Calculated properties

According to HLE17, chalcopyrite cadmium germanium phosphide (+2.4% (110) biaxial strain) has a median photon energy of the optical transitions of 4.004 eV.
According to r²SCAN, akimotoite (magnesium metasilicate) (+3% (11-20) biaxial strain) has a median photon energy of the optical transitions of 13.82 eV, a strain energy per atom of 19.32 meV/atom and an average in-plane stress (tensile positive) of 11.58 GPa.
According to revTPSS, O<sub>8</sub>PbSn<sub>3</sub> (Pm, no. 6) (+2% (001) biaxial strain) has a median photon energy of the optical transitions of 5.442 eV, a strain energy per atom of 5.132 meV/atom and an average in-plane stress (tensile positive) of 3.822 GPa.
At the mTASK level, AgInO<sub>8</sub>S<sub>2</sub> (C2/m, no. 12) shows a median photon energy of the optical transitions of 14.15 eV.
According to revTPSS, c-boron nitride has a median photon energy of the optical transitions of 12.38 eV.
At the HSE level, 2H-tungsten diselenide (applied [1-100]–[11-20] shear of +3.38%) shows a median photon energy of the optical transitions of 4.915 eV.
According to MGGAC, calcite-type GaBO3 (R-3c) has a median photon energy of the optical transitions of 12.96 eV.
At the r²SCAN+D3(BJ) level, octahydridosilsesquioxane (H<sub>2</sub>O<sub>3</sub>Si<sub>2</sub>) (R-3, no. 148) shows a median photon energy of the optical transitions of 12.35 eV.
At the r²SCAN0 level, Cu2InBSe4 (Fmm2) shows a median photon energy of the optical transitions of 6.174 eV.
At the GGA-PBEsol level, lithium hydrogen selenide (Cc, no. 9) shows a median photon energy of the optical transitions of 6.693 eV.
According to r²SCAN+D3(BJ), antimony oxychloride (P4/nmm, no. 129) has a median photon energy of the optical transitions of 5.958 eV.
According to r²SCAN, tetragonal perovskite strontium stannate (at 3 GPa) has a median photon energy of the optical transitions of 9.747 eV.